First-principles data

ordered CdSe0.4Te0.6 [R3m, No. 160]
functional: DFT (PBEsol)
remark: without LO-TO splitting
maximum zone-center phonon frequency (no LO-TO splitting): 187 cm^-1

rock-salt magnesium selenide, external pressure of 4.5 GPa
functional: hybrid DFT (HSE06)
calculated direct gap Eg,dir: 4.014 eV
lab value: MgSe (zinc blende, F-43m) at ambient pressure: band gap 4.05 eV (300 K)

AlCoNi [Cmcm, No. 63]
functional: hybrid DFT (HSE06)
remark: doubtful
enthalpy of formation: -0.52 eV/atom

CaPb2SbBr2Cl [P4/mmm, No. 123]
functional: DFT (PBEsol)
volume: 33.0 Å³/atom

Ga3La4Si5 [Cm, No. 8]
functional: DFT (r2SCAN)
enthalpy of formation: -0.77 eV/atom

Ag5Ti [P-62m, No. 189]
functional: PET-OMAD-S (machine-learned potential)
remark: without LO-TO splitting
maximum zone-center phonon frequency (no LO-TO splitting): 206 cm^-1

copper(III) fluoride [C2/m, No. 12], -2.4% equibiaxial strain in (001), other strain components zero
functional: PBEsol+D3(BJ)
maximum local spin moment: 1.010 μB

ZnPdCu2 [P4/mmm]
functional: PET-OMat-S (machine-learned potential)
remark: doubtful: the cell and its end members may not have kept one structure
mixing enthalpy with respect to Pm-3m PdCu and Pm-3m ZnCu: -150.8 meV per atom

V3GaO8 [Cm], -2.4% uniaxial strain along [010]
functional: DFT (PBEsol)
maximum local spin moment: 0.708 μB
strain energy Es: 4.870 meV per atom
σ (uniaxial, tension positive): -5.675 GPa

GaSrP [P3m1, No. 156]
functional: DFT (PBEsol)
enthalpy of formation: -0.71 eV/atom

sodium niobate [P4mm, No. 99]
functional: MACE-MPA-0 (machine-learned potential)
enthalpy of formation: -2.57 eV/atom
lab value: NaNbO3 (Pbcm): formation enthalpy -1315.9 kJ/mol (298 K)

Lu4O [Pm-3m, No. 221]
functional: DFT (r2SCAN)
electron-phonon coupling constant λ: 0.904
electron MFP at room temperature: 1.579 nm